First-principles data

PET-OMAD-S (machine-learned potential) gives the (010) surface of ordered Hf0.5Ti1.5N (space group Amm2) (13.9 Å film) a specific surface energy of 2.03 J/m^2.